Computed values

compound & space group & functional & volume [Å³ per atom] \\
\hline
HfBr$_{2}$F$_{2}$ & P4/mmm, #123 & r2SCAN+rVV10 & 29.8 \\